Calculated properties

| compound | system | method | remark | Hf 4f7/2 BE shift from the substrate signal [eV] |
|---|---|---|---|---|
| OH-terminated amorphous HfO2 (6.7 OH nm⁻²) | surface Hf atom (bonded to 6 O, and to O of the adsorbate; 3.2 Å below the adsorbate-free surface's top heavy atom) beside intact adsorbed HCOOH, coverage 0.84 per nm² | PBEsol ΔSCF on r²SCAN+rVV10 geometries | its lab check passed, but had no case like this; one small patch, and a learned potential made the glass; at best metastable, as a reacted form is lower; less sure for a transition metal in a compound | 0.38 |